DFT results

Task: estimate the r²SCAN+rVV10 with HSE06 band edges result for a M-LiTa₃O₈ (110)/trigonal GaAsO₄ (01-12) junction.
Answer: valence offset (film less substrate) 0.67 eV and conduction offset (film less substrate) 0.26 eV

Q: What does r²SCAN+rVV10 give for Im-3m W(111) on P63/m Ca5P3O12F(0001) (remark: this method failed a lab check: work of separation)?
A: The work of separation is 1.27 J/m².

Task: estimate the r²SCAN+rVV10 result for δ-Ni₂Si (101) deposited on rhombohedral Sb₂Te₃ (0001) (remark: this method failed a lab check: work of separation).
Answer: work of separation 1.14 J/m²

Task: estimate the r²SCAN+rVV10 result for TiSi₂ (010) [Cmcm] deposited on rhombohedral ZnTiO₃ (10-14) (remark: this method failed a lab check: work of separation).
Answer: work of separation 1.70 J/m²

Task: estimate the r²SCAN+rVV10 with HSE06 band edges result for Pnma LaInO3(100) on P63/mmc LaSeF(10-12).
Answer: valence offset (film less substrate) -1.38 eV and conduction offset (film less substrate) 0.52 eV

Q: What does r²SCAN with HSE06 band edges give for a film of Ni₂Si on Si (111), with interfacial Zr (remark: this method failed its lab check)?
A: The electron barrier is 0.33 eV and the hole barrier is 0.79 eV.

Q: What does HSE give for Ga in place of Si at the interface of Sc3Si5(11-20) on Si(001) (1.12×10¹⁴ per cm²) (remark: a lone dopant may differ; an idealized interface; the same calculation in r2SCAN failed its lab check)?
A: The shift of the electron barrier (doped less clean) is 0.16 eV.

Q: What does r²SCAN+rVV10 give for I4/m Ti5Se4(110) on P63/mmc MoS2(0001) (remark: this method failed a lab check: work of separation)?
A: The work of separation is 0.46 J/m².

Q: What does r²SCAN give for IrNi/HfO₂ (remark: a learned potential made the glass; this method failed a lab check: effective work function on HfO₂)?
A: The effective work function is 4.575 eV.

Task: estimate the r²SCAN+rVV10 result for tetragonal Ni₂B (101) deposited on orthorhombic BaMgF₄ (010) (remark: this method failed a lab check: work of separation).
Answer: work of separation 0.60 J/m²

Task: estimate the r²SCAN+rVV10 result for hexagonal Cr₂AlC (0001) deposited on cubic ScPtSb (110).
Answer: shortest distance across 2.47 Å and interface dipole 0.61 eV

Task: estimate the r²SCAN with HSE06 band edges result for a film of Hf₂Cu on H-terminated diamond (111) (remark: this method failed its lab check).
Answer: electron barrier 4.71 eV and hole barrier 0.59 eV